DFT results

Compound	Space group	System	Functional	Nearest-neighbour Al–O distance, charge state +1 [Å]	off-centre displacement of the Al atom at charge +1 [Å]
ZrSiO4	I41/amd	Al on Si's site	hybrid DFT (HSE06)	1.68	0.22